Computed values

compound, case, theory, remark, log10 k_fwd (s⁻¹) at 200 °C, log10 k_fwd (s⁻¹) at 300 °C, log10 k_fwd (s⁻¹) at 400 °C, decadic logarithm of the reactive sticking coefficient at 300 °C in the absence of blocking by the layer
reaction SiH(CH3)3* → SiH(CH3)2* + CH3* on Ir(111) precovered with 1.9 hfac per nm², "1.61 nm² cell, hfac: hexafluoroacetylacetonate", harmonic transition-state theory on rev-vdW-DF2, "this method missed its lab check on clean surfaces' barriers; the barrier may be too high, as the path starts above the reactants' lowest state; may be too fast, as any rise to the separated fragments isn't counted; further bonds break past the saddle", -5.4, -1.9, 0.5, -14.5